Relaxed structures from a DFT study of these cases:
- AlCl3 adsorbed on a full inhibitor layer of aniline (bound by aniline → C6H6N* + ½ H2; 5.4 per nm²) on bare Cu(111)
- the reaction AlCl3 → AlCl2* + Cl* at a full inhibitor layer of aniline (bound by aniline → C6H6N* + ½ H2; 5.4 per nm²) on bare Cu(111)
- the reaction [C6H6N]* + AlCl3 → Cl* + [C6H6N]AlCl2 at a full inhibitor layer of aniline (bound by aniline → C6H6N* + ½ H2; 5.4 per nm²) on bare Cu(111)
- AlCl3 adsorbed on a full inhibitor layer of aniline (bound by aniline → C6H6N* + ½ H2; 5.4 per nm²), less one molecule per cell, on bare Cu(111)
- the reaction AlCl3 → AlCl2* + Cl* at a full inhibitor layer of aniline (bound by aniline → C6H6N* + ½ H2; 5.4 per nm²), less one molecule per cell, on bare Cu(111)
- the reaction [C6H6N]* + AlCl3 → Cl* + [C6H6N]AlCl2 at a full inhibitor layer of aniline (bound by aniline → C6H6N* + ½ H2; 5.4 per nm²), less one molecule per cell, on bare Cu(111)

They can include metastable forms and reference structures, such as a clean host or a free molecule. Learned potentials proposed many of the starting structures, and made any amorphous part.

A slab (C36ClCu108H36N6), relaxed in r2SCAN+rVV10 with the first 54 atoms held:
187
Lattice="13.0813 0 0 -6.5407 11.3288 0 0 0 27.5" pbc="T T F"
Cu 2.907 0 6
Cu 7.267 0 6
Cu 11.628 0 6
Cu 0.727 1.259 6
Cu 5.087 1.259 6
Cu 9.448 1.259 6
Cu -1.454 2.518 6
Cu 2.907 2.518 6
Cu 7.267 2.518 6
Cu 0.727 3.776 6
Cu 5.087 3.776 6
Cu 9.448 3.776 6
Cu -1.454 5.035 6
Cu 2.907 5.035 6
Cu 7.267 5.035 6
Cu -3.634 6.294 6
Cu 0.727 6.294 6
Cu 5.087 6.294 6
Cu -1.454 7.553 6
Cu 2.907 7.553 6
Cu 7.267 7.553 6
Cu -3.634 8.811 6
Cu 0.727 8.811 6
Cu 5.087 8.811 6
Cu -5.814 10.07 6
Cu -1.453 10.07 6
Cu 2.907 10.07 6
Cu 1.454 0 8.055
Cu 5.814 0 8.055
Cu 10.174 0 8.055
Cu -0.727 1.259 8.055
Cu 3.634 1.259 8.055
Cu 7.994 1.259 8.055
Cu 1.454 2.518 8.055
Cu 5.814 2.518 8.055
Cu 10.174 2.518 8.055
Cu -0.727 3.776 8.055
Cu 3.634 3.776 8.055
Cu 7.994 3.776 8.055
Cu -2.907 5.035 8.055
Cu 1.454 5.035 8.055
Cu 5.814 5.035 8.055
Cu -0.727 6.294 8.055
Cu 3.634 6.294 8.055
Cu 7.994 6.294 8.055
Cu -2.907 7.553 8.055
Cu 1.454 7.553 8.055
Cu 5.814 7.553 8.055
Cu -5.087 8.811 8.055
Cu -0.727 8.811 8.055
Cu 3.634 8.811 8.055
Cu -2.907 10.07 8.055
Cu 1.454 10.07 8.055
Cu 5.814 10.07 8.055
Cu 6.539 1.211 10.105
Cu 10.899 1.227 10.094
Cu 2.155 1.287 10.109
Cu -0.022 2.499 10.097
Cu 4.342 2.497 10.103
Cu 8.701 2.52 10.062
Cu 10.903 3.741 10.101
Cu 2.181 3.773 10.125
Cu 6.479 3.755 10.111
Cu 4.318 4.997 10.141
Cu 8.718 5.037 10.096
Cu 0.005 5.058 10.094
Cu -2.218 6.281 10.106
Cu 2.19 6.311 10.141
Cu 6.549 6.283 10.096
Cu 4.361 7.534 10.089
Cu -2.184 8.793 10.09
Cu 2.175 8.787 10.098
Cu -4.361 10.036 10.072
Cu 4.391 10.042 10.106
Cu -2.179 11.3 10.075
Cu 2.147 11.319 10.064
Cu 6.544 11.31 10.087
Cu 0.028 7.548 10.155
Cu -4.357 7.554 10.162
Cu 6.533 8.748 10.165
Cu -0.017 10.039 10.151
Cu 2.857 0.037 12.009
Cu 2.914 10.143 12.001
Cu 5.09 1.202 12.074
Cu 9.406 1.275 12.056
Cu 7.256 2.483 12.077
Cu 9.439 3.748 12.095
Cu 0.68 3.751 12.059
Cu 7.235 4.944 12.072
Cu -1.481 5.007 12.088
Cu 5.11 6.219 12.062
Cu -1.432 7.505 12.073
Cu -5.787 10.023 12.078
Cu 5.082 11.28 12.136
Cu 0.737 1.241 12.164
Cu 2.891 2.477 12.241
Cu 11.581 2.515 12.172
Cu 2.811 5.093 12.195
Cu -3.618 6.272 12.241
Cu 3.016 7.632 12.169
Cu -3.606 8.838 12.19
Cu 0.789 8.822 12.241
Cu 5.175 8.775 12.246
Cu -1.503 10.042 12.167
Cu 7.244 0.004 12.251
Cu 5.057 3.714 12.277
Cu 0.698 6.307 12.259
Cu 7.282 7.447 12.291
N 3.904 3.186 13.836
N 4.014 8.328 13.813
N -2.664 9.645 13.806
N 0.734 10.155 13.844
H 8.238 4.181 13.934
N 1.773 5.878 13.867
N 8.452 6.877 13.87
Cl 12.353 1.1 14.036
H 4.806 5.737 14.042
H -0.08 3.926 14.113
H 3.27 3.929 14.135
H 2.35 6.67 14.143
H 3.613 9.208 14.138
H -3.085 10.539 14.056
H 9.218 0.673 14.216
H -1.599 7.168 14.184
H -4.359 7.801 14.203
H -0.176 9.826 14.167
H 6.199 1.846 14.342
C 8.31 4.66 14.918
C 4.257 2.494 15.016
C 8.39 6.053 15.003
C 4.869 6.325 14.963
C 4.503 7.673 14.961
C -2.3 9.041 15.022
C 1.491 10.382 15.007
C 9.002 0.06 15.092
C 0.333 4.286 15.059
C 1.284 5.312 15.053
C -1.75 7.755 15.095
C 5.492 1.858 15.172
H 8.29 2.78 15.933
H 2.411 2.989 16.001
C 8.344 3.856 16.045
C 3.383 2.524 16.113
H 5.508 4.628 16.1
C 5.238 5.676 16.131
H 0.487 8.839 16.12
H -0.877 2.954 16.21
C -0.13 3.738 16.247
C 4.582 8.372 16.173
H 4.34 9.427 16.187
C 1.214 9.641 16.169
C -2.506 9.738 16.223
H -2.922 10.74 16.187
C 9.62 0.36 16.301
H 10.348 1.163 16.333
C 1.751 5.778 16.295
H -1.06 6.168 16.344
H 2.481 6.581 16.322
C 8.473 6.616 16.284
C -1.443 7.179 16.317
C 5.865 1.329 16.402
H 8.523 7.696 16.386
H 6.839 0.869 16.511
C 3.765 2.003 17.339
C 8.453 4.428 17.308
C 5.255 6.367 17.336
C 4.939 7.721 17.344
C 8.512 5.814 17.412
C -2.175 9.166 17.442
C 1.82 9.955 17.373
C 5.016 1.415 17.497
C 0.351 4.198 17.469
C 1.296 5.221 17.478
C -1.644 7.882 17.499
C 2.749 10.991 17.456
H 3.076 2.067 18.175
H 8.487 3.801 18.191
H 5.536 5.856 18.249
H 4.976 8.287 18.269
H 1.567 9.376 18.255
H -0.012 3.771 18.397
H 1.685 5.596 18.419
H 8.591 6.283 18.387
H -2.337 9.735 18.35
H 3.217 11.241 18.401
H 5.325 1.019 18.457
H -1.401 7.424 18.451

A molecule (AlC6Cl2H6N), relaxed in r2SCAN+rVV10:
16
AlC6Cl2H6N
N 0.937 1.403 -0.426
C 0.258 0.192 -0.239
C 0.415 -0.845 -1.163
C -0.25 -2.05 -0.995
C -1.085 -2.249 0.098
C -1.245 -1.22 1.019
C -0.584 -0.012 0.859
H 1.5 1.375 -1.267
H 1.065 -0.7 -2.02
H -0.112 -2.839 -1.725
H -1.605 -3.189 0.228
H -1.893 -1.357 1.876
H -0.721 0.777 1.588
Al 1.031 2.945 0.43
Cl 2.268 4.369 -0.443
Cl 0.019 3.4 2.182
